| Crystal | Case | Method | Remark | Binding energy (positive if bound) relative to 2 separate atoms of interstitial F 6.3 Å into the amorphous InGaZnO₄, Fermi level at the CBM of amorphous InGaZnO₄ [eV] |
|---|---|---|---|---|
| oxygen vacancy with 2 incorporated fluorine atoms near the interface of amorphous Al₂O₃ on amorphous InGaZnO₄ | distance from interface 2 into the amorphous InGaZnO₄: 0.7 Å | HSE06 | one site in one model; a lower structure may be missing; includes a wider rearrangement of the stack; not checked against measurements | 2.73 |